Sr$_2$AuO$_3$ (#12) (gap: HSE06, wavelength: 589, thickness: 500) was studied in an independent-particle absorption spectrum with spin-orbit coupling (r2SCAN, with HSE06's shift), where its calculated blueshift of the optical absorption onset from the electronic band gap, spin–orbit effects included equals 0.10 eV, its index of refraction at λ = 589 nm with spin–orbit interaction equals 3.06 and its double refraction at a wavelength of 589 nm with spin-orbit effects included equals 1.898.

MgBe$_7$Te$_8$ (#5) (gap: HSE06, wavelength: 635, thickness: 500) was studied in an independent-particle absorption spectrum with spin-orbit coupling (r2SCAN, with HSE06's shift), where its calculated blueshift of the optical absorption onset from the electronic band gap, spin–orbit effects included equals 1.25 eV, its index of refraction at λ = 635 nm with spin–orbit interaction equals 2.70 and its double refraction at a wavelength of 635 nm with spin-orbit effects included equals 0.004.

Ca2Bi2O7 (Imma) (gap: HSE06, wavelength: 430, thickness: 400) was studied in an independent-particle absorption spectrum with spin-orbit coupling (r2SCAN, with HSE06's shift), where its calculated blueshift of the optical absorption onset from the electronic band gap, spin–orbit effects included equals 0.26 eV, its index of refraction at λ = 430 nm with spin–orbit interaction equals 2.37 and its double refraction at a wavelength of 430 nm with spin-orbit effects included equals 0.060.

CuHgTeI (#51) (gap: HSE06, wavelength: 589, thickness: 30) was studied in an independent-particle absorption spectrum with spin-orbit coupling (r2SCAN, with HSE06's shift), where its calculated blueshift of the optical absorption onset from the electronic band gap, spin–orbit effects included equals 0.08 eV, its index of refraction at λ = 589 nm with spin–orbit interaction equals 3.31 and its double refraction at a wavelength of 589 nm with spin-orbit effects included equals 0.818.